Simulation summary

amorphous InGaZnO4 (cooled at 270 K/ps), Ga atom (bonded to 5 O; 2.69 Å from the defect) at an O vacancy (charge +2; the missing O was bonded to 1 Ga and 2 Zn; nearest metals Zn at 2.2 Å, Zn at 2.4 Å, Ga at 2.5 Å, Ga at 2.7 Å and Ga at 2.7 Å) / r²SCAN (remark: such values missed their lab check; a learned potential made the glass; includes a lasting rearrangement of the glass) / quadrupole interaction constant C_Q of the ⁷¹Ga nucleus: 16.4 MHz / ηQ: 0.71
amorphous Ga2O3 (a-Ga2O3), Ga atom (bonded to 5 O at 1.86 to 2.06 Å), sample 2, generated by quenching, no defect introduced / HSE06 on r2SCAN geometries (remark: such values missed their lab check; a learned potential made the glass) / quadrupole interaction constant C_Q of the ⁷¹Ga nucleus: 7.2 MHz